At the RPBE level, a single Au adatom on bare CoSi2(111), ending in a Si-Co-Si trilayer (remark: the same calculation in r2SCAN+rVV10 missed its lab check on metal adatoms) shows an adsorption energy referenced to the isolated gas-phase atom (negative if bound) of -2.914 eV.
According to HSE06 on r²SCAN geometries, a Zn atom (bonded to 4 O; 1.95 Å from the defect) at an O vacancy (charge +2; the missing O was bonded to 4 Zn; nearest metals Zn at 1.9 Å, Zn at 2.1 Å, Zn at 2.4 Å, Zn at 2.9 Å and Zn at 2.9 Å) in amorphous In-Zn-O with In:Zn = 1:3 (remark: such values missed their lab check; a learned potential made the glass; the sign means little, as η is near 1) has a ⁶⁷Zn quadrupole coupling constant (C_Q) of -21.3 MHz.
According to RPBE ΔSCF on r²SCAN+rVV10 geometries, a surface Al atom (bonded to 9 Al, and to Cl of the adsorbate; 0.2 Å above the adsorbate-free surface's top heavy atom) beside the adsorbed product of the step AlCl3 → AlCl2* + Cl* on clean Al(111) surface (0.91 nm⁻² coverage) (remark: its lab check passed, but had no case like this; the product may have lower forms) has a BE(Al 2p3/2) relative to the Fermi edge with single-line experimental calibration of 73.08 eV and an Al 2p3/2 chemical shift referenced to the substrate's own Al 2p3/2 line of 0.43 eV.
At the rev-vdW-DF2 level, an ordered monolayer of the amine C10H6F17N (R-NH2 → RNH2*, R = 1H,1H,2H,2H-perfluorodecyl) on uncoated rutile-phase SnO₂(110) (3.11 molecules/nm², 2 per cell) (remark: not checked against measurements; sensitive to the slab's thickness) shows a monolayer formation energy per molecule from the uncoated substrate and the vapor (negative values favorable) of -2.38 eV and a reaction energy per unit area relative to the uncoated surface and gas-phase molecules (negative = favorable) of -7.4 eV/nm².
According to r²SCAN on HSE06 geometries, an As atom occupying a Ge lattice site complexed with an O vacancy defect in tetragonal germania (0 charge state, S = 1/2, symmetry close to Cs) (remark: this charge is never the stable one) has a combined contribution of all arsenic atoms to the net spin magnetisation of 0.08 electrons, a combined contribution of all germanium atoms to the net spin magnetisation of 0.45 electrons and a combined contribution of all oxygen atoms to the net spin magnetisation of 0.47 electrons.
At the HSE06 level, V_Al near the interface of coherently strained Al₀.₅Ga₀.₅N on GaN(0001) (interface 1 (Ga-polar (0001) GaN vs Al₀.₅Ga₀.₅N), 1.6 Å into Al₀.₅Ga₀.₅N, 4 N nearest neighbours) (remark: one site in one model; a metastable level; the defect moves or rebonds away from this site; this method missed its lab check) shows a (+3/+2) charge transition level above the VBM of GaN of 1.03 eV, an energy from the +3/+2 defect transition level up to the GaN CBM of 2.19 eV, a (+3/+2) charge transition level above the VBM of Al₀.₅Ga₀.₅N of 1.35 eV and an energy from the +3/+2 defect transition level up to the Al₀.₅Ga₀.₅N CBM of 2.80 eV.
At the DD-PBE0 on HSE06 geometries level, a Ti atom occupying a Hf lattice site complexed with interstitial F in monoclinic hafnia (charge -2, spin 1/2, about C1 symmetry, nucleus: Ti with 7 O at 1.97 to 2.39 Å, part of the defect and with the most spin) (remark: transition-metal guests' couplings missed their lab check; the orbital term is left out, and may be large) shows a ⁴⁷Ti anisotropic hyperfine coupling b (A∥ = a + 2b) of 16.2 MHz.
At the r²SCAN level, an Al atom occupying a Ga lattice site complexed with a Mg atom occupying a Ga lattice site in monoclinic gallium(III) oxide (charge state -1, at the Ga site coordinated by 6 O at 1.94–2.08 Å) (remark: such values missed their lab check) shows a defect-induced change in the 1s binding energy of one oxygen atom 1.2 Å from the center of the defect (initial-state model, relative to the perfect crystal) of -1.27 eV, a defect-induced change in the 1s binding energy of one oxygen atom 1.4 Å from the center of the defect (initial-state model, relative to the perfect crystal) of -0.87 eV, a defect-induced change in the 1s binding energy of one oxygen atom 2.4 Å from the center of the defect (initial-state model, relative to the perfect crystal) of -0.46 eV, an initial-state O 1s BE shift vs. pristine bulk (one atom at 2.5 Å from the defect center, lower-valued of 2 distinct environments there) of -1.00 eV, an initial-state O 1s core-level binding energy shift relative to the pristine crystal for an atom 2.5 Å from the defect center (higher value of 2 inequivalent site types at that distance) of -0.48 eV and a defect-induced change in the 1s binding energy of one oxygen atom 2.6 Å from the center of the defect (initial-state model, relative to the perfect crystal) of -0.80 eV.
At the DD-RSH-CAM level, interstitial Au in Al7BN8 (Cm) (an ordered alloy) shows a distance between Au and its nearest neighbor N in the +3 charge state of 2.00 Å, a distance between Au and its nearest neighbor N in the +2 charge state of 2.03 Å, a distance between Au and its nearest neighbor B in the +1 charge state of 1.97 Å, a distance between Au and its nearest neighbor B in the -1 charge state of 1.94 Å, a distance between Au and its nearest neighbor B in the -2 charge state of 1.95 Å and a distance between Au and its nearest neighbor B in the -3 charge state of 1.97 Å.
According to HISS, a substitutional In atom complexed with a substitutional In atom in Ge (germanium) (M_tot = 1 μ_B at q = -1, M_tot = 0 μ_B at q = -2) (remark: the pair isn't bound at some charges; such values missed their lab check) has a vertical emission energy for radiative capture of an electron by the defect in charge state -1 of 0.14 eV, a vertical photoionization energy for electron emission from charge state -2 of 0.49 eV, a vertical emission energy for radiative hole capture at charge state -2 of 0.58 eV and a vertical photoionization energy for hole emission from charge state -1 of 0.92 eV.
According to ωB97M-V/C-PCM//B3LYP-D4, the aqueous oxidation of the Si-C bond of SiF3-CH2SiH3 (a cluster model of SiC or SiCO) by H2O2 with F⁻ (3 further explicit waters, etchant at 1 mol/L, its parts already together, multistep oxidation) (remark: this method missed its lab check; probably too high, as this functional overestimates saddles with a long O-O bond) has a Gibbs energy of the third transition state relative to the separated reactants (C-O forms, Si-C breaks and O-O breaks, 25 °C) of 94.0 kJ/mol.
According to HSE06, an O atom occupying an As lattice site complexed with a Si atom occupying a Ga lattice site in GaAs (gallium(III) arsenide) (charge +1, spin 1/2, about C1 symmetry, nucleus: Ga with 3 As at 2.40 to 2.42 Å, 4.14 Å from the atom with the most spin) (remark: this charge is never the stable one; the isotropic part lacks core polarization) has a gallium-69 contact hyperfine constant of 38.0 MHz and a ⁶⁹Ga anisotropic hyperfine parameter b (A∥ = a + 2b) of 15.0 MHz.
At the r²SCAN on HSE06 geometries level, F on O's site next to F on O's site in HfSiO4 (I41/amd) (charge +1, spin 1/2, about C2 symmetry, nucleus: Si with 2 O at 1.63 Å and 2 F at 1.79 Å, with the most spin) (remark: this charge is never the stable one; the isotropic part lacks core polarization) shows an isotropic part of the ²⁹Si hyperfine tensor of -1367 MHz and an anisotropic part b of the silicon-29 hyperfine interaction (where A∥ = a + 2b) of -52.5 MHz.
At the PBEsol level, Zr solute at the (112̄3)[11̄00] symmetrical tilt grain boundary in hcp Ru (one solute per 0.83 nm² of boundary area) (remark: only its sign in r2SCAN was checked against measurements) shows a change in ideal work of separation per segregant atom, Rice-Wang thermodynamic model, segregant at its most favourable site on either fracture surface (negative if embrittling) of -0.33 eV.
At the HSE06 on r²SCAN geometries level, a Ga atom (bonded to 5 O; 2.69 Å from the defect) at interstitial H (charge -1; as a hydroxyl; nearest metals Ga at 2.4 Å, Ga at 2.7 Å, Ga at 2.7 Å, In at 2.7 Å and In at 2.8 Å) in a-InGaZnO (In:Ga:Zn = 1:3:2) (remark: such values missed their lab check; a learned potential made the glass; metals trap two of the electrons, and in HSE06 such forms are almost never as stable as charge +1) shows a ⁷¹Ga quadrupole coupling constant (C_Q) of -14.5 MHz.
According to LC-ωPBE-D3(BJ)/SMD//B3LYP-D4 with no outer waters, [TeO(OH)₂(H₂O)](aq) + C₂H₄O₂ ⇌ [Te(C₂H₃O₂)(OH)₃(H₂O)](aq) (ligand, in any protonation state: acetate) (remark: not checked against measurements, and ωB97M-V/SMD's mean absolute error on binding constants is 9.3 log units) has a log_10 K (25 °C) of 0.7.
According to r²SCAN, an Al atom occupying an Y lattice site complexed with interstitial H in bixbyite yttria (charge +1, on the Y site with 6 O at 2.25 to 2.33 Å, atom: Y with 6 O at 2.22 to 2.46 Å, 4.0 Å from the defect) has a net Bader charge on Y in the ground state of 2.21 e and an Y Bader charge variation ΔQ with respect to the perfect lattice of 0.01 e.
According to r²SCAN, fluorine substituting for oxygen in amorphous InGaZnO₄ generated with a cooling rate of 3 K/ps (average over sites) (remark: a learned potential made the glass; not checked against measurements; some of the neutral vacancies are shallow in r2SCAN, and may ionise in a larger cell) has a Fermi level, counted upwards from the conduction band minimum, at which the ion takes two electrons and parts into a neutral O vacancy and a distant ion (charge +1) of 0.81 eV.
According to HSE06 ΔSCF on r²SCAN+rVV10 geometries, a C atom (bonded to H, 2 C and Mg; C-C 1.42 Å, C-Mg 2.33 Å; one of 5 alike) of intact adsorbed MgCp2 on amorphous SiO₂ after drying, with 1.4 free OH/nm² and exposed, strained Si centers (0.69 nm⁻² coverage) (remark: its lab check passed, but had no case like this; one small patch, and a learned potential made the glass; the surface is metastable, as it has a lower form; partly dissociated, with a bond stretched by over 18%; at best metastable, as a reacted form is lower) has a binding energy E_b of the carbon 1s level with respect to the vacuum level of the surface without adsorbates (calibrated to one measured line) of 290.35 eV.
At the r²SCAN level, Ga substituting for Si near the SiO₂/Al₀.₂₅Ga₀.₇₅N interfaces on both polar faces (2.0 Å into the amorphous SiO2 from interface 2, the N face, (000-1), of Al0.25Ga0.75N against SiO2, at a site bonded to 1 N + 3 O, Fermi level at the VBM of Al0.25Ga0.75N, against α-Ga and Si) (remark: one site in one model; not converged with the cell's size; a broken-symmetry spin state; not checked against measurements) shows an E_form(q = +1) of 4.37 eV.
According to HSE06 on r²SCAN+rVV10 geometries, La:ZrO₂ in the antipolar Pbca phase, 6.25 cation% La, with compensating V_O on 1.56% of O sites (epitaxial constraint: polar phase (111), biaxial strain -1%, orientation of lowest energy for this phase, 1 SQS, Zr₃₀La₂O₆₃) (remark: not checked against measurements) has an energy of the highest filled state with respect to the polar Pca2_1 film's, with the anions as the alignment reference of -0.04 eV and a CBO with respect to the polar Pca21 film, aligned at the anions of 0.01 eV.
At the rev-vdW-DF2 level, the reaction SiH2I2* → SiHI2* + H* on Si-terminated C54-TiSi2(111) precovered with 5.9 I per nm² (1.36 nm² cell) (remark: this method missed its lab check on clean surfaces' barriers; the layer has a lower arrangement that the search missed; the surface itself rearranges; only an estimate, as no saddle converged) shows a transition-state energy relative to the adsorbed reactant of 1.25 eV and an E_TS − E(gas-phase reactant) of 0.73 eV.
At the LC-ωPBE-D3(BJ)/SMD//B3LYP-D4 level, Si–Ge bond cleavage in Si(GeH₃)(OH)₂-GeH₃ (a cluster model of SiGe) by HF₂⁻ in aqueous solution (plus 4 explicit H2O, etchant conc. 1 M, proceeding associatively) (remark: this method missed its lab check; the change with temperature is unreliable; ωB97M-V's barriers for Ge and SiGe are far above those from measured etch rates) shows a log₁₀(k_TST/s⁻¹) per bond (80 °C, [etchant] = 1 M) of 3.3.
According to RPBE on r²SCAN geometries, Re on Nb's site in NbSi2 (P6222) (remark: not checked against measurements) has a Re impurity formation energy, referenced to bulk Re and bulk Nb of 0.90 eV.